According to r²SCAN, GdCu2Si2 (I4/mmm) has a calculated band-gap energy of 0.00 eV. According to DFT-LDA, PdY (Cmcm) has a magnetic moment per atom of 0.00 μB/atom.